{"compound": "HfNb2Mo", "space_group": "Immm", "system": "on the lattice of TiNb2Mo", "method": "r2SCAN+rVV10", "electronic density of states near the Fermi level (within about 0.2 eV) [states/eV per atom]": 1.001, "mean Fermi velocity ⟨vF⟩ [10⁵ m/s]": 4.575}
{"compound": "Al5CoNbTi3", "space_group": "No. 99", "system": "-1% uniaxial deformation along [001]", "method": "GGA-PBEsol", "electronic density of states near the Fermi level (within about 0.2 eV) [states/eV per atom]": 0.738, "strain energy [meV atom⁻¹]": 0.793, "tension-positive uniaxial stress [GPa]": -1.538}